DFT results

We ran r2SCAN on the hexagonal lanthanum lutetium scandium oxide La<sub>2</sub>LuScO<sub>6</sub> (11-20) surface in P-6m2, no. 187 (3.8 Å thick) and found that its theoretical energy gap is 3.47 eV. We ran HSE06 on the tetragonal molybdenum vanadium oxide Mo<sub>2</sub>VO<sub>6</sub> (001) surface in P4<sub>2</sub>/mnm, no. 136 (12.5 Å thick) (remark: doubtful) and found that its theoretical energy gap is 0.00 eV. When the (10-11) surface of RaSb2O6 in P-31m (11.0 Å film) is calculated with HSEsol, the theoretical energy gap is 4.08 eV. When the orthorhombic cesium gallium bromide CsGaBr<sub>4</sub> (001) surface in Pnma, no. 62 (10.0 Å thick) is calculated with TASK, the theoretical energy gap is 5.14 eV. We ran HSEsol on K3NaAg2SbBi in Pm and found that its theoretical energy gap is 1.31 eV. When the monoclinic intermetallic Y<sub>3</sub>Sc<sub>2</sub> (001) surface in C2/c, no. 15 (12.4 Å thick) is calculated with PBEsol, the theoretical energy gap is 0.00 eV. We ran HSE06 on rhombohedral ZnSiO<sub>3</sub> in R3m, no. 160 and found that its theoretical energy gap is 3.99 eV. When rhombohedral intermetallic Ta<sub>7</sub>Mo in R-3m, no. 166 is calculated with HSE06, the theoretical energy gap is 0.00 eV. When the trigonal GaBN<sub>2</sub> (11-20) surface in P3m1, no. 156 (8.6 Å thick) is calculated with mTASK, the theoretical energy gap is 3.30 eV. We ran HSE03 on the tetragonal SrCu<sub>2</sub>SiS<sub>4</sub> (100) surface in I-42m, no. 121 (6.1 Å thick) and found that its theoretical energy gap is 2.34 eV. Experimentally, bulk SrCu2SiS4 (trigonal) has a band gap of 3.4 eV. When a (001) film of RhPt3In (about 8 Å thick ({110} on the underlying tetragonal axes)) is calculated with HSE06, the theoretical energy gap is 0.00 eV. We ran r2SCAN on the zircon GdVO<sub>4</sub> (100) surface (3.6 Å thick) and found that its theoretical energy gap is 3.70 eV.